{"formula": "amorphous In-Ga oxide (In:Ga = 2:1)", "case": "O atom (bonded to 2 In and 2 Ga at 1.91 to 2.42 Å), defect-free, quenched sample 4", "xc": "r2SCAN with semicore states", "remark": "such values missed their lab check; a learned potential made the glass", "quadrupole coupling C_Q of ¹⁷O [MHz]": 3.09}
{"formula": "hydroxyl-covered wurtzite-type ZnO(0001) bearing 5.6 bridge-bonded OH groups per square nanometer", "case": "Si atom (bonded to 2 H and 2 Cl, and to O of the surface) of intact adsorbed SiH2Cl2, surface coverage 0.92 nm⁻²", "xc": "r2SCAN+rVV10", "remark": "the slab has an unscreened polarization field; at best metastable, as a reacted form is lower; a bond of the surface opens", "shortest bond length Si-H [Å]": 1.47, "longest bond length Si-H [Å]": 1.51, "shortest bond length Si-Cl [Å]": 2.19, "longest bond length Si-Cl [Å]": 2.29, "bond length Si-O (to the surface) [Å]": 1.72, "height above the adsorbate-free surface's top heavy atom [Å]": 1.6}
{"formula": "GaN(10-10), with one OH on each top Ga and one H on each top N", "case": "recoil ejection of NH from the surface, kick along the outward normal to the group NH as a whole, which has 3 N-Ga bonds to the surface and whose N lies 2.22 Å below the highest atom, 0.99 nm² cell at 0 K, one trajectory after a recoil of 8.318 eV", "xc": "r2SCAN molecular dynamics", "magnetic moment within the NH's atomic spheres (at 5.36 fs) [μB]": 0.00, "magnetic moment within the NH's atomic spheres (at 11.88 fs) [μB]": 0.00, "magnetic moment within the NH's atomic spheres (at 20.65 fs) [μB]": 0.20, "magnetic moment within the NH's atomic spheres (at 36.99 fs) [μB]": 1.07, "magnetic moment within the NH's atomic spheres (at 55.36 fs) [μB]": 1.15, "magnetic moment within the NH's atomic spheres (at 80.17 fs) [μB]": 1.25}
{"formula": "gas-phase dissociative ionization e⁻ + PMe2(NEtMe) → PMe2⁺ + NEtMe + 2 e⁻", "xc": "PBE0-D3(BJ)//ωB97X-D3(BJ)", "remark": "not checked against measurements", "thermochemical threshold energy at 0 K [eV]": 10.75}
{"formula": "aqueous oxidation of the Ge-H bond in GeH₃-H by H₂O₂ with NH₃", "case": "one-step oxidation by 1 molar preassociated etchant with 3 added explicit waters", "xc": "ωB97M-V/SMD//B3LYP-D4", "remark": "this method missed its lab check; B3LYP-D4 and ωB97M-V disagree, so the saddle may be misplaced; probably too high, as this functional overestimates saddles with a long O-O bond; ωB97M-V's barriers for Ge and SiGe are far above those from measured etch rates", "gas-phase electronic part of the Gibbs energy barrier at 25 °C [kJ/mol]": 165.4, "continuum solvation part of the Gibbs energy barrier at 25 °C [kJ/mol]": -42.8, "zero-point part of the Gibbs energy barrier at 25 °C [kJ/mol]": -1.5, "thermal enthalpy part of the Gibbs energy barrier at 25 °C [kJ/mol]": -0.2, "entropic (-TΔS) part of the Gibbs energy barrier at 25 °C [kJ/mol]": 43.1}
{"formula": "Si(100)-(2×1) with the dangling bond of every dimer atom saturated by one H", "case": "O atom (bonded to Mo, and to Si of the surface) of intact adsorbed MoOCl4, surface coverage 0.85 nm⁻²", "xc": "r2SCAN on r2SCAN+rVV10 geometries", "remark": "partly dissociated, with a bond stretched by over 18%; at best metastable, as a reacted form is lower; a bond of the surface opens", "Bader charge of O (ground state) [e]": -1.32, "Bader charge of O (with the core hole, counting its charge) [e]": -0.84, "adsorbate's gain of Bader electrons with the core hole (which overstates the charge transfer)": 0.18}
{"formula": "4H-SiC", "sg": "P63mc", "case": "C on Si's site next to Cl on C's site, in its lowest form at each charge", "xc": "DD-r2SCAN", "remark": "its two charges lie on unlike sites or axes; not checked against measurements", "transition level above valence band (+3/+2) [eV]": 0.95, "pressure coefficient of the transition level's height above the valence band (+3/+2) [meV/GPa]": 2, "pressure coefficient of the transition level's depth below the conduction band (+3/+2) [meV/GPa]": 1}
{"formula": "clean Pd(111)", "case": "ordered monolayer of the phosphonic acid C18H39O3P (R-PO(OH)2 → RPO3H* + ½ H2, R = octadecyl), 3.81 molecules/nm², 1 per cell", "xc": "r2SCAN+rVV10 on rev-vdW-DF2 geometries", "remark": "not checked against measurements; r2SCAN+rVV10's magnetism here may be an artefact", "reaction energy per molecule (from the uncoated surface and the gas, negative if favourable) [eV]": -2.74, "work function of the uncoated surface [eV]": 5.33}
{"formula": "rutile GeO2 (P42/mnm) with Nb on 6.25% of the Ge sites (2.2×10²¹ cm⁻³)", "case": "periodic array of neutral dopants, at the undoped r2SCAN lattice, no spin-orbit coupling", "xc": "DFT (r2SCAN)", "remark": "not checked against measurements; one dopant per cell can't show mixed charge states", "number of free carriers per dopant in the host's bands": 0.00}
{"formula": "OH on clean GaSb(110)", "case": "molecular adsorption, coverage 0.63 nm⁻²", "xc": "r2SCAN+rVV10", "remark": "this method missed its lab check", "adsorption energy (negative if bound) [eV]": -2.83}
{"formula": "substitutional Ga on one Si site 0.4 Å below the Si-terminated ZrSi₂(021) surface", "case": "c < a < b setting", "xc": "RPBE on rescaled rev-vdW-DF2 geometries", "remark": "the same calculation in rev-vdW-DF2 missed its lab check on pure metals", "substitution energy (Ga taken from gaseous GaH3 minus 3/2 H2, Si returned to solid Si) [eV]": -1.08, "segregation energy (from the like site 5.3 Å deep, negative if this site is favored) [eV]": -0.18}
{"formula": "rock salt-type GaN:Fe (4.17% of cations)", "case": "zero external stress, random alloy modelled by one Ga₄₆Fe₂N₄₈ SQS", "xc": "HSE06 on r2SCAN+rVV10 geometries", "remark": "this method missed its lab check", "calculated band gap (counting any defect levels) [eV]": 1.76}
{"formula": "bare Ru(0001)", "case": "band of the antisymmetric C-H stretch of CH2 bonded to C and Zn (mixed with the antisymmetric C-H stretch of CH3 bonded to C; one mode per cell) at the reacting site before the step ZnEt* → Zn* + Et* (earlier: ZnEt2 dissociates at its bond to Et), 1.0 nm² cell", "xc": "rev-vdW-DF2", "remark": "such values missed their lab check in r2SCAN+rVV10", "harmonic wavenumber [cm-1]": 2990}
{"formula": "interstitial P atom beneath the TaSi₂(101̄2) surface with Si termination", "case": "1.0 × 10¹⁴ P atoms/cm², most stable position in the 2.15–4.3 Å depth range", "xc": "BEEF-vdW on rescaled rev-vdW-DF2 geometries", "remark": "the same calculation in rev-vdW-DF2 missed its lab check on pure metals; metastable, as a structure with a displaced host atom lies over 1 eV lower", "absorption energy (P taken from gaseous PH3 minus 3/2 H2, negative if exothermic) [eV]": 3.80, "energy relative to P on the surface [eV]": 5.18}
{"formula": "the gas-phase abstraction Co(EtCp)2 + OH → Co(cyclo[C(CH2CH2)CHCHCHCH])(EtCp) + H2O", "xc": "ωB97M-V//ωB97X-D3(BJ)", "remark": "this method missed its lab check on activation energies", "activation enthalpy at 298 K (from separated reactants, triplet path) [kJ/mol]": -4.5}
{"formula": "HfZrO4", "sg": "Pc", "case": "C on O's site next to Mg on Hf's site, polar orthorhombic phase, Hf and Zr in alternate (001) planes, charge -1, spin 1/2, on the O site with 2 Hf and 1 Zr at a mean 2.11 Å, about C1 symmetry, nucleus: O with 2 Zr at 2.10 to 2.21 Å, 1 Mg at 2.17 Å and 1 Hf at 2.18 Å, 2.75 Å from the atom with the most spin", "xc": "hybrid DFT (HSE06)", "principal ¹⁷O hyperfine value (smallest in size) [MHz]": -15.1, "principal ¹⁷O hyperfine value (middle in size) [MHz]": -15.2, "principal ¹⁷O hyperfine value (largest in size) [MHz]": -32.7, "core-polarization part of the isotropic ¹⁷O hyperfine coupling [MHz]": 4.41}
{"formula": "the gas-phase protolysis Pt(MeCp)(CH3)3 + (CH3)3CNH2 → Pt((CH3)3CNH)(MeCp)(CH3)2 + CH4", "xc": "ωB97X-D3(BJ)", "Pt-C distance (reacting bond in the first reactant) [Å]": 2.05, "Pt-C Mayer bond order (reacting bond in the first reactant)": 0.95, "Hirshfeld charge on the Pt in the first reactant [e]": 0.49, "H-N distance (reacting bond in the second reactant) [Å]": 1.02, "H-N Mayer bond order (reacting bond in the second reactant)": 0.99}
{"formula": "zinc-blende Si₀.₅Ge₀.₅", "sg": "F4̄3m", "case": "complex of Sb on the Si site and F in an interstitial position, an ordered alloy, charge 0, atom: Ge with 3 Si at 2.39 to 2.41 Å, 1 Sb at 2.63 Å and 1 F at 3.06 Å, 2.6 Å from the defect", "xc": "r2SCAN ΔSCF", "remark": "such values missed their lab check; one k-point can split like atoms by about 0.3 eV", "core-level Ge 2p binding-energy shift (relative to the perfect crystal) [eV]": 0.20, "initial-state part of the Ge 2p shift (relative to the perfect crystal) [eV]": 0.24, "final-state (screening) part of the Ge 2p shift (relative to the perfect crystal) [eV]": -0.04}
{"formula": "reaction [Fe(C₂H₃O₂)₂(H₂O)₄]⁺ + C₂H₃O₂⁻ ⇌ [Fe(C₂H₃O₂)₃(H₂O)₃] + H₂O in water", "case": "ligand, in any protonation state: acetate", "xc": "r2SCAN-D4/SMD//B3LYP-D4 with 12 explicit outer waters", "remark": "the same calculation in ωB97M-V/SMD missed its lab check; the method's mean absolute error on like measurements is 2.9 log units", "log10 of the binding constant at 25 °C": 2.8}
{"formula": "gas-phase protolysis WH2Cp2 + CH3CH2OH → WH2(CH3CH2O)Cp + CpH", "xc": "PBE0-D3(BJ)//ωB97X-D3(BJ)", "remark": "the same calculation in ωB97M-V missed its lab check on transition metals' reaction enthalpies", "reaction enthalpy at 298 K [kJ/mol]": 130.4}
{"formula": "AlTiN₂", "sg": "I4₁/amd", "case": "bound He–vacancy pair, with the vacancy on the Ti site,, He next to 6 N, one Al atom moved from its own site to a site of Ti, including the vacancy's formation, He taken from He gas, removed Ti referred to the pure element", "xc": "RPBE on rescaled r2SCAN geometries", "remark": "not checked against measurements", "solution energy (without zero-point energy) [eV]": 3.47, "solution energy (with zero-point energy from r2SCAN) [eV]": 3.58}
{"formula": "amorphous ZrO2 between Pt(111) electrodes", "case": "O atom (bonded to 3 Zr at 2.02 to 2.52 Å; 4.4 Å into the amorphous ZrO2 from the electrode's outer plane) in a stack", "xc": "r2SCAN ΔSCF", "remark": "atoms' shifts narrowly missed their lab check; one small model of the interface; the oxide's binding energies are probably too high", "core-level O 1s binding energy (from the Fermi level, calibrated to one measured line) [eV]": 528.82}
{"formula": "amorphous indium zinc oxide with an atomic In:Zn ratio of 1:3", "case": "O atom (bonded to 2 In and 2 Zn; 2.62 Å from the defect) at an O vacancy with one H 3.0 Å away (charge -1; as H on metal; the missing O was bonded to 1 In and 3 Zn; the metals nearest to the vacant site are Zn at 1.4 Å, Zn at 1.5 Å, In at 2.1 Å, Zn at 2.5 Å and Zn at 3.2 Å)", "xc": "LAK on r2SCAN geometries", "remark": "such values missed their lab check; a learned potential made the glass; it may ionize in a larger cell; metals trap two of the electrons, and in HSE06 such forms are almost never as stable as charge +1", "quadrupole coupling C_Q of ¹⁷O [MHz]": 3.57}
{"formula": "clean Rh(111)", "case": "Co atom (in C5H5Co; bonded to 5 C, and to 3 Rh of the surface) of the adsorbed product of the step Co(C5H5)(CO)* → Co(C5H5)* + CO* (earlier: CoCp(CO)2 dissociates at its bond to CO), surface coverage 1.01 nm⁻²", "xc": "RPBE ΔSCF on r2SCAN+rVV10 geometries", "remark": "not checked against measurements; may be in another magnetic state; the product may have lower forms; less sure for a transition metal in a compound", "core-level Co 2p3/2 binding-energy shift (relative to Co bonded to 7 C in gaseous CoCp(CO)2, after adding the adsorbate-free surface's work function) [eV]": -3.04}